Task: estimate the r2SCAN meta-GGA result for W4Hf9B (P6_3/mmc, No. 194).
Answer: net spin moment 0.0 μB per atom

Q: What does r2SCAN meta-GGA give for Zn8Ni4Na (I4/mmm, No. 139)?
A: The net spin moment is 0.0 μB per atom.

Task: estimate the r2SCAN meta-GGA result for Zn2SiO4 (I-42d).
Answer: net spin moment 0.0 μB per atom

Q: What does r2SCAN meta-GGA give for TiBaOF4 (Pbcm, No. 57)?
A: The net spin moment is 0.0 μB per atom.

Q: What does r2SCAN meta-GGA give for Ir2Rh3 (P2_1/m, No. 11)?
A: The net spin moment is 0.0 μB per atom.

Q: What does PBE0 give for orthorhombic perovskite GaGdO3?
A: The net spin moment is 0.0 μB per atom.

Task: estimate the r2SCAN meta-GGA result for ferroelectric Ta2Bi2SrO9.
Answer: net spin moment 0.0 μB per atom

Task: estimate the r2SCAN meta-GGA result for MgZnSe2 (I-42d).
Answer: net spin moment 0.0 μB per atom

Task: estimate the r2SCAN meta-GGA result for Ir3Ba2O9 (I23, No. 197).
Answer: net spin moment 0.0 μB per atom

Task: estimate the r2SCAN meta-GGA result for Ba2HfO4 (I4/mmm).
Answer: net spin moment 0.0 μB per atom

Q: What does r2SCAN+D4 give for ordered Bi2Se1.5S1.5 (R3m, No. 160)?
A: The net spin moment is 0.0 μB per atom.

Task: estimate the r2SCAN meta-GGA result for PuLiAs2 (P2_1/m, No. 11) (remark: the magnetic order is undecided).
Answer: net spin moment 0.0 μB per atom

Q: What does r2SCAN meta-GGA give for Zn2CaP2 (P-3m1, No. 164)?
A: The net spin moment is 0.0 μB per atom.

Q: What does r2SCAN meta-GGA give for NZP-type KHf2P3O12?
A: The net spin moment is 0.0 μB per atom.

Task: estimate the r2SCAN meta-GGA result for Cr3Sr2As2O2 (I4/mmm, No. 139).
Answer: net spin moment 0.0 μB per atom

Q: What does r2SCAN+rVV10 give for ordered Ga0.8Al0.2As (R3m, No. 160)?
A: The net spin moment is 0.0 μB per atom.

Task: estimate the r2SCAN meta-GGA result for AlB2-type ThSi2.
Answer: net spin moment 0.0 μB per atom

Task: estimate the r2SCAN meta-GGA result for TlLu4N3 (P63/mmc).
Answer: net spin moment 0.0 μB per atom

Q: What does r2SCAN meta-GGA give for Bi2CoZr6 (P-62m, No. 189)?
A: The net spin moment is 0.0 μB per atom.

Q: What does r2SCAN meta-GGA give for La6CoPb2 (Fm-3m)?
A: The net spin moment is 0.0 μB per atom.

Q: What does r2SCAN meta-GGA give for Sc2C (P-3m1)?
A: The net spin moment is 0.0 μB per atom.

Task: estimate the r2SCAN meta-GGA result for CaGa2Sb2O7 (R32).
Answer: net spin moment 0.0 μB per atom

Task: estimate the r2SCAN+rVV10 result for ε-ZnO2H2.
Answer: net spin moment 0.0 μB per atom

Task: estimate the rVV10 result for BiGeTe3 (P-31m).
Answer: net spin moment 0.0 μB per atom